formula  symmetry  case  method  min. optical phonon freq. at Γ (imag. as negative) [1/cm]
Pb3CdSe3Te  R3m, no. 160  -  r²SCAN  35.33
GaAlFe6Si4  I4/mmm, no. 139  under uniaxial strain of -1.5% in the [001] direction  PBEsol  139.6